Compound; System; Method; Remark; Result
dissociation of adsorbed Mo(CO)4 into adsorbed Mo(CO)3 and CO on the Si-terminated Mo5Si3(110) surface; -; harmonic transition-state theory on RPBE//rev-vdW-DF2; -; "log₁₀ of the forward rate constant kf (s⁻¹) at 200 °C 11.9; log₁₀ of the forward rate constant kf (s⁻¹) at 300 °C 12.1; log₁₀ of the forward rate constant kf (s⁻¹) at 400 °C 12.2; log10 of the reverse rate constant in s⁻¹ at 300 °C, per site at unit coverages 5.1"
the reaction MoO(PhEt)* → Mo(PhEt)* + O* on Mo(110); PhEt: ethylbenzene; harmonic transition-state theory on optB88-vdW//rev-vdW-DF2; "the same calculation in rev-vdW-DF2 missed its lab check on barriers; the saddle has no imaginary mode on a rigid slab"; "log₁₀ of the forward rate constant kf (s⁻¹) at 200 °C 4.7; log₁₀ of the forward rate constant kf (s⁻¹) at 300 °C 6.2; log₁₀ of the forward rate constant kf (s⁻¹) at 400 °C 7.2; log10 of the reverse rate constant in s⁻¹ at 300 °C, per site at unit coverages 4.6"
surface reaction Ti(CH3)Cl(ad) → TiCl(ad) + CH3(ad) on Si-terminated TiSi2(021) (C49 phase, axis order a < c < b); -; harmonic transition-state theory on rev-vdW-DF2; "this method missed its lab check on barriers; the barrier may be too low, as DFT didn't follow the whole path"; "log₁₀ of the forward rate constant kf (s⁻¹) at 200 °C 11.3; log₁₀ of the forward rate constant kf (s⁻¹) at 300 °C 11.5; log₁₀ of the forward rate constant kf (s⁻¹) at 400 °C 11.7; log10 of the reverse rate constant in s⁻¹ at 300 °C, per site at unit coverages 5.1"
the reaction CH2OH* → CH2* + OH* on Ru(0001); -; harmonic transition-state theory on rev-vdW-DF2; this method missed its lab check on barriers; "log₁₀ of the forward rate constant kf (s⁻¹) at 200 °C 8.5; log₁₀ of the forward rate constant kf (s⁻¹) at 300 °C 9.4; log₁₀ of the forward rate constant kf (s⁻¹) at 400 °C 10.0; log10 of the reverse rate constant in s⁻¹ at 300 °C, per site at unit coverages 0.2"
the reaction RhCp(CO)2* → Rh(CO)2* + (Cp)* on Rh(111) precovered with 5.1 H per nm²; 1.57 nm² cell; harmonic transition-state theory on RPBE//rev-vdW-DF2; "only an estimate, as no saddle converged; may be too fast, as any rise to the separated fragments isn't counted; DFT didn't follow the whole path"; "log₁₀ of the forward rate constant kf (s⁻¹) at 200 °C 2.6; log₁₀ of the forward rate constant kf (s⁻¹) at 300 °C 4.4; log₁₀ of the forward rate constant kf (s⁻¹) at 400 °C 5.6; log10 of the reactive sticking coefficient at 300 °C, neglecting site blocking by the layer -2.6"
Al(CH3CH(CH2)CH3)Cl* → Al(CH3CH(CH2)CH3)* + Cl* on the Al/Rh-terminated RhAl(110) surface; -; harmonic transition-state theory on r2SCAN+rVV10//rev-vdW-DF2; the same calculation in rev-vdW-DF2 missed its lab check on barriers; "log₁₀ of the forward rate constant kf (s⁻¹) at 200 °C 11.9; log₁₀ of the forward rate constant kf (s⁻¹) at 300 °C 12.0; log₁₀ of the forward rate constant kf (s⁻¹) at 400 °C 12.1; log10 of the reverse rate constant in s⁻¹ at 300 °C, per site at unit coverages 10.9"
reaction Co(CH3CH(CH2)CH3)(tmeda)Cl* → Co(tmeda)Cl* + CH3CH(CH2)CH3* on Al/Co-terminated CoAl(110); tmeda: tetramethylethylenediamine; harmonic transition-state theory on optB88-vdW//rev-vdW-DF2; "the same calculation in rev-vdW-DF2 missed its lab check on barriers; a bond is so stretched that an adsorbate may be little more than its pieces; the barrier may be far too high, as the path may not begin at the reactant's lowest pose"; "log₁₀ of the forward rate constant kf (s⁻¹) at 200 °C 4.9; log₁₀ of the forward rate constant kf (s⁻¹) at 300 °C 6.3; log₁₀ of the forward rate constant kf (s⁻¹) at 400 °C 7.3"
the reaction Al(CH3CH(CH2)CH3)Cl* → AlCl* + CH3CH(CH2)CH3* on Al/Ni-terminated NiAl(110); -; harmonic transition-state theory on r2SCAN+rVV10//rev-vdW-DF2; the same calculation in rev-vdW-DF2 missed its lab check on barriers; "log₁₀ of the forward rate constant kf (s⁻¹) at 200 °C 5.7; log₁₀ of the forward rate constant kf (s⁻¹) at 300 °C 6.8; log₁₀ of the forward rate constant kf (s⁻¹) at 400 °C 7.6; log10 of the reverse rate constant in s⁻¹ at 300 °C, per site at unit coverages 11.0"